At the HSE06 hybrid DFT level, Cd$_2$HgZnTe$_4$ (Pmm2) shows a unit-cell edge length a of 4.565 Å, a cell length b of 9.127 Å, a unit-cell parameter c of 6.463 Å, a mass density of 6.174 g/cm^3 and a mean nearest-neighbor separation of 2.755 Å.
According to BEEF-vdW, LaInGa (P3m1) has an atomic volume of 27.5 Å³ per atom.
At the DFT (PBEsol) level, CSi$_4$ (C2/m) shows an atomic volume of 15.5 Å³ per atom.
According to DFT (PBEsol), Na$_5$Li$_3$S$_4$ (Pm) (remark: doubtful: the cell and its end members may not have kept one structure) has an E$_{mix}$ (ref. Li$_2$S and Na$_2$S, both Pnma) of 7.343 meV atom⁻¹.
At the TASK level, RbLiZnF6 (P312) (on the lattice of RbLiHgF6) shows a near-Fermi-level density of states (DOS, window half-width ≈ 0.2 eV) of 1.310 states/eV per atom.
At the rVV10 level, WSnPtS$_6$ (Cm) shows a lowest zone-centre optic mode frequency (negative when imaginary) of 51.77 cm⁻¹.
At the PET-OMat-S (machine-learned potential) level, Sr3Zn3BiAs2H3 (R3) shows an atomic volume of 20.3 Å³ per atom.
According to DFT (PBEsol), YCuP$_2$ (I-4m2) (remark: without LO-TO splitting) has a highest Γ-point phonon frequency of 436 cm⁻¹.
According to DFT (PBEsol), InGa4BSb6 (P3m1) has an elastic stiffness coefficient c$_{44}$ of 26.39 GPa, a Voigt-Reuss-Hill Poisson ratio ν$_{VRH}$ of 0.269, an empirical Vickers hardness estimate of 4.372 GPa, a longitudinal sound speed in the polycrystalline material of 4.018 km s⁻¹, a transverse elastic wave velocity in the polycrystal of 2.258 km s⁻¹ and a θ$_D$^el of 247.3 K.
According to vdW-DF3-opt2, Au$_2$ZnSiS$_2$Se$_2$ (C2) has an atomic volume of 22.1 Å³ per atom.
At the MN12-SX level, KLiBe2P2 (P-3m1) shows a computed direct gap E$_g$,dir of 2.130 eV.
At the PET-MAD-S 1.6 (machine-learned potential) level, YScAg$_2$ (P4/mmm) (remark: without LO-TO splitting) shows a highest Γ-point phonon frequency of 188 cm⁻¹.
According to r2SCAN meta-GGA, scandium dioxide (P-1) has a lowest zone-centre optic mode frequency (negative when imaginary) of 97.55 cm⁻¹.
At the DFT (PBEsol) level, Ti$_2$V$_2$N$_3$ (C2/m) shows a formation energy from the elements of -1.53 eV atom⁻¹.
According to HSE06 hybrid DFT, aluminum monotelluride (Fm-3m) (+1.5% [001] uniaxial strain) has a near-Fermi-level density of states (DOS, window half-width ≈ 0.2 eV) of 0.408 states/eV per atom, a ⟨v$_F$⟩ of 10.16 10⁵ m/s, a strain energy E$_s$ of 1.601 meV atom⁻¹ and a σ$_{uniaxial}$ (tensile > 0) of 0.707 GPa.
At the HSE06 hybrid DFT level, Y$_3$InN (Pm-3m) shows a computed E$_g$ of 0.00 eV.
At the r2SCAN meta-GGA level, Hf$_3$ZnAl$_3$Si$_2$ (P-62m) shows a near-Fermi-level density of states (DOS, window half-width ≈ 0.2 eV) of 0.496 states/eV per atom.
At the Tersoff (force field) level, GeSi4 (I-4m2) shows an atomic volume of 20.5 Å³ per atom.
According to DFT (PBEsol), BaAg$_2$Al (R-3m) has a formation energy from the elements of -0.25 eV atom⁻¹.
At the revTPSS level, NbRuAl$_2$ (P4/mmm) shows a computed E$_g$ of 0.00 eV.
At the DFT (PBEsol) level, Ca$_2$TeO (P4/mmm) shows a θ$_D$^el of 341.6 K.
At the r2SCAN+rVV10 level, Ti$_3$Pt$_4$ (I4/mmm) shows an atomic volume of 15.7 Å³ per atom.
At the TM level, Sn$_3$As$_2$S$_6$ (P-3) shows a harmonic mean of the directional hole effective masses of 0.299 m0.
At the vdW-DF2 level, Sn$_2$TiS$_6$ (C2/m) shows a lowest zone-centre optic mode frequency (negative when imaginary) of -153.1 cm⁻¹.